DFT results

compound & system & theory & remark & result \\
\hline
c-indium oxide & interstitial oxygen neighboring titanium replacing indium (O$_{\mathrm{i}}$–Ti$_{\mathrm{In}}$), charge 0, spin 1/2, on the In site with 6 O at a mean 2.19 Å, about C1 symmetry, nucleus: In with 6 O at 2.13 to 2.25 Å, 3.03 Å from the atom with the most spin & PBEsol on HSE06 geometries & this charge is never the stable one; the isotropic part lacks core polarization & ¹¹⁵In isotropic hyperfine constant -48.3 MHz; anisotropic ¹¹⁵In hyperfine interaction constant b (A∥ = a + 2b) -1.17 MHz \\
α-quartz silica & boron replacing silicon (BSi), N↑ − N↓ equivalent to 2 μB at q = +1 and 1 μB at q = 0, higher-lying local minimum at q = 0 & HISS & the same atoms are lower as another defect; this method missed its lab check & (0/+) donor level above the valence band 0.68 eV; donor ionization energy (0/+) 8.30 eV \\
wurtzite AlN with Hf on 6.25% of the cation sites and compensating vacancies on 2.08% of the cation sites & (0001) film at +2% biaxial strain, one quasi-random Al44Hf3N48 cell & r²SCAN+rVV10 & this method missed its lab check & electromechanical coupling coefficient k_t² 16.6 % \\
Si(100)-(2×1):Cl with one Cl per dimer atom & full inhibitor layer of butanethiol (bound by BuSH + Cl* → C4H9S* + HCl), 1.18 nm² supercell, coverage of 6.8 molecules/nm² & ωB97M-V//r²SCAN+rVV10 & r2SCAN+rVV10 missed its lab check on layers' densities and losses; the full layer is unfavourable at 200 °C and 100 Pa; this layer may not form & average ΔE of reaction per molecule 0.09 eV; reaction energy for reinstating the most weakly bound molecule in the layer -0.07 eV \\
low-density a-InGaZnO$_4$ model with ρ = 5.53 g·cm⁻³ & In atom (neighbours O at 2.11, 2.16, 2.18, 2.20, 2.26 and 2.31 Å; nearest metal Ga at 3.18 Å), no defects, quench #3 & DFT (r2SCAN) & not checked against measurements; a learned potential made the glass & initial-state In 1s core-level shift (CLS) from the mean In binding energy in the defect-free film 0.03 eV \\
SiCl$_3$CH$_3$ adsorbed on the Cu (111) facet & - & detailed balance with unit sticking on optB88-vdW//rev-vdW-DF2 & the same calculation in rev-vdW-DF2 missed its lab check on binding energies & base-10 logarithm of the desorption rate constant in s⁻¹ at 200 °C 10.9; base-10 logarithm of the desorption rate constant in s⁻¹ at 300 °C 11.7; base-10 logarithm of the desorption rate constant in s⁻¹ at 400 °C 12.3 \\
bare Ru(0001) slab & reaction Ru(cymene)(chd) → Ru(cymene)* + chd* (Ru(cymene)(chd) = (1,3-cyclohexadiene)(p-cymene)ruthenium), 1.01 nm² supercell, gas pressure 10 Pa & transition-state theory on r²SCAN+rVV10 & this method missed its lab check on sticking probabilities; a higher saddle may lie on the way; crowded by its periodic images & log10(k$_{rev}$/s⁻¹) at 250 °C -0.4; base-10 logarithm of the reactive sticking coefficient, 250 °C 0.0 \\
reaction HF + Si(SiH$_3$)$_3$(OSiH$_3$) → SiF(SiH$_3$)$_2$(OSiH$_3$) + SiH$_4$ in aqueous solution & 1 M undissociated species in pure water, implicit solvent only & r²SCAN-D4/SMD//B3LYP-D4 & checked against only a few measurements; the continuum hydrates HF too weakly & ΔG at 25 °C -124.8 kJ mol⁻¹ \\
H$_3$PO$_4$-assisted hydrolysis of the Si–Ge bond in the SiGe cluster model SiH$_2$(GeH$_3$)-GeH$_3$ in aqueous solution & adduct-free direct pathway, 1 M etchant, 3 added explicit waters & r²SCAN-D4/SMD//B3LYP-D4 & this method missed its lab check & relative Gibbs energy of the pre-reactive complex (25 °C, separated reactants as zero) 27.6 kJ mol⁻¹; free energy of TS1 (forming Si-O, breaking Si-Ge) relative to isolated reactants at 25 °C 131.1 kJ mol⁻¹; Gibbs free energy of TS2 (3 H transfers) relative to the separated reactants at 25 °C 122.6 kJ mol⁻¹; G(product complex) − G(separated reactants) at 25 °C -15.2 kJ mol⁻¹ \\
B20 ruthenium monosilicide & fluorine replacing silicon (FSi) & r²SCAN with HSE06 band edges & an unsure finite-size correction; a charge may not be stable; such peaks were too low in GaN; this method missed its lab check on levels & peak emission energy E$_{em}$ for hole capture at charge 0 (if radiative) 0.36 eV \\
C–K pair (neutral atoms, isolated) & different orbitals for different spins, lowest state found & scalar-relativistic r²SCAN & - & mean-square total spin ⟨S²⟩ at a distance of 1.4 Å 0.76; mean-square total spin ⟨S²⟩ at a distance of 1.5 Å 0.76; mean-square total spin ⟨S²⟩ at a distance of 1.6 Å 0.76; mean-square total spin ⟨S²⟩ at a distance of 1.8 Å 3.76; mean-square total spin ⟨S²⟩ at a distance of 2 Å 3.76; mean-square total spin ⟨S²⟩ at a distance of 2.2 Å 3.75 \\
Re on Mo's site beside O on S's site in free-standing monolayer 2H-MoS2 & - & r²SCAN+rVV10 & not checked against measurements & pair binding energy (neutral pair from neutral constituents, isolated defects minus complex) -0.12 eV \\